Calculations on anti-bixbyite Mg3N2 with r2SCAN+rVV10 yield a formation enthalpy of -0.98 eV/atom. When it is measured, the formation enthalpy is -461 kJ/mol (cubic).